First-principles data

1. GaAl2As3 (space group C222): vdW-DF3-opt2 hole eff. mass (directional harmonic avg.) 0.167 m_0
2. rhombohedral CaMgSe₂ (space group R3m, rhombohedral): mBJ (remark: doubtful) hole eff. mass (directional harmonic avg.) 1.957 m_0
3. Zn3SnS4 (space group I-42m): r2SCAN meta-GGA hole eff. mass (directional harmonic avg.) 0.787 m_0
4. Ba2TlVO6 (space group I4/m): HLE17 (remark: doubtful) hole eff. mass (directional harmonic avg.) 2.224 m_0
5. rhombohedral F₆HgPd (space group R3̄, rhombohedral): DFT (PBEsol) (remark: doubtful) hole eff. mass (directional harmonic avg.) 3.102 m_0
6. tetragonal BeN₂OSr₃ (space group P4/mmm, tetragonal): BLYP hole eff. mass (directional harmonic avg.) 0.757 m_0
7. rhombohedral Al₄AsPSb₂ (space group R3m, rhombohedral): DFT-LDA hole eff. mass (directional harmonic avg.) 0.234 m_0
8. triclinic AgCuIn₂S₂Se₂ (space group P1, triclinic): r2SCAN meta-GGA hole eff. mass (directional harmonic avg.) 0.237 m_0, maximum phonon frequency at Γ (simulation cell) 304.7 1/cm, mixing energy relative to AgInSSe and CuInSSe in the Cc structure 5.201 meV/atom